Calculated properties

compound	system	method	remark	Ca segregation energy from the middle of the slab, negative values favourable [eV per Ca]
substrate-free HfO2 film 6 cation layers thick, cut parallel to the (001) plane of the monoclinic P21/c crystal	2×1 surface cell, unpassivated surfaces, 1 Ca_Hf and 1 V_O per 53 Å² supercell, dopants in the first (outermost) cation layer	PBEsol on r²SCAN+rVV10 geometries	the same calculation in r2SCAN+rVV10 missed its lab check	-2.540